DFT (PBE) predicts that DyIrCo$_2$ (space group R$\bar{3}$m, rhombohedral) (remark: 4f levels left out) has a calculated lowest unoccupied minus highest occupied band energy on the Brillouin-zone sampling grid (can exceed the band gap, 0 if smaller than 0.1 eV) of 0.00 eV.